DFT results

1. tetragonal Ge (P4_2/mnm, tetragonal), (101) slab, 9.7 Å layer with hydrogen surface passivation: HSE E_vac − E_CBM 3.26 eV
2. VTa2NbC4 (I-4m2), neutral C vacancy (next to 1 Nb, 3 Ta and 2 V), 32-atom cell: HSEsol DOS near E_F (about ±0.4 eV) 0.334 states/eV per atom
3. hexagonal SrBi2O6 (P6_3/mcm, hexagonal), (10-11) slab, 6.6 Å thick film: HSE calculated lowest direct bandgap 2.532 eV
4. GeCu2O4 (C2/c), Nb substituting for Ge, 1 in 4: DFT-LDA (remark: doubtful) net magnetic moment of the simulation cell (spin only) 0.002 μB, largest local magnetic moment (spin contribution) 0.464 μB
5. monoclinic ZnCdTaN3 (C2/m, monoclinic): r²SCAN average high-frequency dielectric constant 9.778, static refractive index n(0) averaged over directions 3.127
6. MgLa2Zn4Si3 (C222), Al substituting for Zn (site 1 of 3), 1 in 12: AM05 (remark: doubtful: it includes the strain energy of another functional's geometry) substitution energy 0.26 eV
7. orthorhombic Ti4C3O (Cmmm, orthorhombic), neutral oxygen vacancy (V_O), 32 atoms/cell: PBEsol+DMFT maximum long-time d-shell magnetic moment in the paramagnetic phase 0.070 μB, maximum equal-time d-shell moment 1.516 μB
8. hexagonal Au7Cu2 (P-62m, hexagonal), (10-10) slab, 6.7 Å thick film: GGA-PBEsol DOS near E_F (about ±0.2 eV) 0.297 states/eV per atom
9. sodalite-type Ca4Al6O13, gallium substitutional on aluminum (Ga_Al), 1 out of 12: HSE lattice parameter along the a axis 8.813 angstrom, average distance from the dopant site to its 4 nearest neighbors 1.835 angstrom, ΔV_atom/V_atom 0.514 %
10. YPd4Ga8 (C2/m), neutral Ga vacancy (14-fold site), 26-atom cell, from the pure elements: r²SCAN energy of formation 0.93 eV
11. hexagonal CrSnO2 (P6_3/mmc, hexagonal), neutral tin vacancy (V_Sn), 32-atom cell, chemical potentials of the pure elements: HSE (remark: doubtful: it includes the strain energy of another functional's geometry) energy of formation 0.55 eV
12. triclinic In4GaP2Sb3 (P1, triclinic), neutral indium vacancy (V_In) (site 2 of 4), 30 atoms/cell: r²SCAN average outward breathing displacement of the defect's nearest neighbours -0.216 angstrom, largest displacement of a host atom 0.497 angstrom
13. orthorhombic LaTiO3 (Pnma, orthorhombic), ruthenium substitutional on titanium (Ru_Ti), 1 out of 8: GGA-PBEsol spin polarization ratio near the Fermi energy 18.49 %
14. Ti4W4C5 (R3m), Hf substituting for Ti (3-fold site), 1 in 8: r2SCAN+SOC DOS near E_F (about ±0.4 eV) 0.441 states/eV per atom
15. monoclinic La2Si2O7 (C2/m, monoclinic), (110) slab, 11.4 Å thick film: GGA-PBEsol calculated bandgap 4.09 eV
16. orthorhombic BaHSeBr (Cmc2_1, orthorhombic): GGA-PBEsol mean atomic volume 29.2 Å³ per atom
17. monoclinic In5N2As2Sb (Cm, monoclinic), neutral nitrogen vacancy (V_N) (site 1 of 2), 30-atom cell, chemical potentials of the pure elements: GGA-PBEsol energy of formation 0.54 eV
18. rhombohedral CaPtZn2 (R3m, rhombohedral), (11-20) slab, 4.4 Å thick film: GGA-PBEsol DOS near E_F (about ±0.2 eV) 0.543 states/eV per atom
19. rhombohedral VP2S6 (R3, rhombohedral): PET-OMat-S+D3(BJ) (machine-learned potential) lowest optical phonon frequency at Γ (imaginary shown as negative) 112.5 1/cm
20. tetragonal Ga2Al4P3Sb3 (P-4m2, tetragonal), neutral aluminum vacancy (V_Al) (site 2 of 2), 24 atoms/cell: r²SCAN average outward breathing displacement of the defect's nearest neighbours -0.184 angstrom, largest displacement of a host atom 0.344 angstrom
21. TaSn3S8 (C2/m), sheet, 1 layer: HSE06+D3(BJ) calculated bandgap 0.00 eV
22. monoclinic ordered PtTe0.75Se1.25 (Pm, monoclinic): MS1 DOS near E_F (about ±0.4 eV) 0.353 states/eV per atom
23. rhombohedral Mg2La3Al7 (R-3m, rhombohedral), neutral lanthanum vacancy (V_La) (20-fold site), 48 atoms/cell: r²SCAN average outward breathing displacement of the defect's nearest neighbours -0.030 angstrom, largest displacement of a host atom 0.207 angstrom
24. monoclinic ordered Cd0.75Zn0.25Te (Cm, monoclinic): DFT-LDA electron effective mass m* 0.06 m₀